Simulation summary

Formula & Space group & Method & Remark & Atomic volume [A^3/atom] \\
\hline
tetragonal GaFeMn$_2$ & P4/mmm, No. 123 & r2SCAN meta-GGA & doubtful: it relaxed to a cell whose proportions differ from the given one's by over 8% & 13.4 \\